DFT results

## Nb5Pd2 [I4/mmm]
DFT (PBEsol) results
E_form: -0.2 eV/atom

## IrNb4Ru5 [P-1]
DFT (r2SCAN) results
E_form: -0.3 eV/atom

## beta-Mn-type Al2CMo3
WC results
remark: doubtful: it includes the strain energy of another functional's geometry
E_form: -0.2 eV/atom

## Zn3Hg3Se4Te2 [Cm]
BEEF-vdW results
remark: doubtful: it includes the strain energy of another functional's geometry
E_form: -0.3 eV/atom

## ordered Hf0.5Ti1.5VTa2C5 [Pm]
DFT (r2SCAN) results
E_form: -0.8 eV/atom

## AgRh3Ni5 [Fmm2]
DFT (PBEsol) results
E_form: 0.2 eV/atom

## La4OPdSSe [P-1]
DFT (PBEsol) results
E_form: -1.8 eV/atom

## Fe5Mn3 [Pmm2]
DFT (PBEsol) results
remark: doubtful
E_form: -0.1 eV/atom